First-principles data

Task: estimate the r2SCAN result for HfNbSi$_2$ [Pmma, #51].
Answer: density 8.45 g/cm³, energy above competing phases 80 meV/atom, cohesive energy 6.25 eV/atom and states at Fermi level 0.49 per eV per atom

Task: estimate the HSE06 result for Ni$_3$MnFe$_2$O$_8$ [Imma, #74].
Answer: calculated least direct gap 2.76 eV, density 5.49 g/cm³ and energy above competing phases 12 meV/atom

Task: estimate the r2SCAN+rVV10 result for iron indium selenide (FeIn$_2$Se$_4$) [I$\bar{4}$, #82].
Answer: net magnetic moment 0.00 μB per atom

Task: estimate the r2SCAN result for the V$_5$Fe$_{10}$Ga$_4$Ge (1 1 2) surface [I4/m, #87].
Answer: surface energy 2.48 J/m²

Task: estimate the r2SCAN result for GaSiO$_2$(BO$_3$) [P2$_1$/c, #14].
Answer: calculated least direct gap 5.16 eV

Task: estimate the r2SCAN result for Mn2RhCu4 [Cmmm].
Answer: net magnetic moment 0.00 μB per atom

Task: estimate the r2SCAN+rVV10 result for ZnNi3S4 [C2].
Answer: net magnetic moment 0.00 μB per atom

Task: estimate the r2SCAN result for ScAlTiO$_5$ [P$\bar{1}$, #2].
Answer: volume 11.3 Å³ per atom

Task: estimate the r2SCAN result for Li4AgNiO3 [P4/mmm] (remark: the magnetic order is undecided).
Answer: largest atomic moment 0.78 μB, magnetisation 0.00 T, size of the spin polarisation at Fermi level 0.00 % and lead of parallel spins over the best other order -2 meV per magnetic atom

Q: What does r2SCAN+rVV10 give for FeGeTe3 [Cmc21] (no spin)?
A: The formation energy is 0.08 eV per atom.

Q: What does r2SCAN+U give for CuCoInO$_4$ [P2$_1$/c, #14]?
A: The calculated band gap is 0.82 eV.

Task: estimate the HSE06 result for Fr$_2$KSb [P4/nmm, #129].
Answer: calculated band gap 0.95 eV